Calculated properties

Calculations on a vacancy of C in 4H-SiC in P63mc (on the quasi-cubic site of C, net spin 1 μB at charge +1 and 0 μB at charge 0, in a metastable form at charge 0) with DFT-HSE06 (remark: such values missed their lab check) yield a spectral width of the emission at T = 0 K (e⁻ capture, initial q = +1) of 0.40 eV and an emission FWHM at 0 K for hole capture in charge state 0 of 0.44 eV. Calculations on an Au substitutional in diamond cubic Si in Fd-3m (total magnetic moment 1 μB for q = 0 and 0 μB for q = -1) with HISS (remark: the spin is unsure; a lower electronic state was found; such values missed their lab check) yield a spectral width of the emission at T = 0 K (e⁻ capture, initial q = 0) of 0.11 eV and an emission FWHM at 0 K for hole capture in charge state -1 of 0.12 eV. With HISS, we obtain for P on O's site in monoclinic HfO2 in P21/c (on the O site with 4 Hf neighbours at a mean 2.20 Å, net spin 1 μB at charge +4 and 0 μB at charge +3) (remark: it has rearranged away from the named sites; one charge is never the lowest (negative U); an unsure charge correction; such values missed their lab check) a spectral width of the emission at T = 0 K (e⁻ capture, initial q = +4) of 0.51 eV. With DD-r2SCAN, we obtain for a Si vacancy in beta-Si3N4 (total magnetic moment 2 μB for q = 0 and 1 μB for q = -1) (remark: such values missed their lab check) a spectral width of the emission at T = 0 K (e⁻ capture, initial q = 0) of 0.66 eV and an emission FWHM at 0 K for hole capture in charge state -1 of 0.65 eV. With DD-r2SCAN, we obtain for O-site C in beta-Ga2O3 (O site surrounded by 3 Ga atoms averaging 1.91 Å away, m_tot(q = +4) = 0 μB, m_tot(q = +3) = 1 μB, q = +4 not in its ground-state configuration) (remark: it has rearranged away from the named sites; one charge is never the lowest (negative U); an unsure charge correction; the host also self-traps holes; such values missed their lab check) an emission FWHM at 0 K for hole capture in charge state +3 of 0.63 eV. With DFT-HSE06, we obtain for a pair made of Ga-site Ca and a N vacancy in wurtzite GaN in P63mc (total magnetic moment 1 μB for q = +1 and 0 μB for q = 0) (remark: such values missed their lab check) a spectral width of the emission at T = 0 K (e⁻ capture, initial q = +1) of 0.41 eV. Calculations on Si-site Tc in zincblende Si0.5Ge0.5 (ordered alloy, total magnetic moment 1 μB for q = 0 and 0 μB for q = -1) with DFT-HSE06 (remark: such values missed their lab check) yield a spectral width of the emission at T = 0 K (e⁻ capture, initial q = 0) of 0.09 eV and an emission FWHM at 0 K for hole capture in charge state -1 of 0.09 eV. With DD-r2SCAN, we obtain for an O vacancy in α-quartz SiO2 in P3221 (total magnetic moment 1 μB for q = +1 and 0 μB for q = 0, metastable configuration at q = +1) (remark: one charge is never the lowest (negative U); such values missed their lab check) a spectral width of the emission at T = 0 K (e⁻ capture, initial q = +1) of 0.84 eV and an emission FWHM at 0 K for hole capture in charge state 0 of 0.75 eV. With DD-r2SCAN, we obtain for O-site Te in m-ZrO2 (O site surrounded by 4 Zr atoms averaging 2.21 Å away, m_tot(q = +5) = 1 μB, m_tot(q = +4) = 0 μB, q = +4 not in its ground-state configuration) (remark: it has rearranged away from the named sites; one charge is never the lowest (negative U); an unsure charge correction; the host also self-traps holes; such values missed their lab check) an emission FWHM at 0 K for hole capture in charge state +4 of 0.45 eV. With DFT-r2SCAN, we obtain for a Si vacancy in zircon-type HfSiO4 (total magnetic moment 1 μB for q = -1 and 2 μB for q = -2, metastable configuration at q = -1) (remark: may be a broken-symmetry spin state; one charge is never the lowest (negative U); the spin is unsure; such values missed their lab check) a spectral width of the emission at T = 0 K (e⁻ capture, initial q = -1) of 0.44 eV. Calculations on a Co interstitial defect in sapphire (Al2O3) (total magnetic moment 2 μB for q = +3 and 3 μB for q = +2, metastable configuration at q = +3) with DFT-r2SCAN (remark: a lower electronic state was found; such values missed their lab check) yield a spectral width of the emission at T = 0 K (e⁻ capture, initial q = +3) of 0.81 eV.